According to DFT (r2SCAN), H6MgRuSc (F-43m, No. 216) has a formation enthalpy of -0.43 eV atom⁻¹.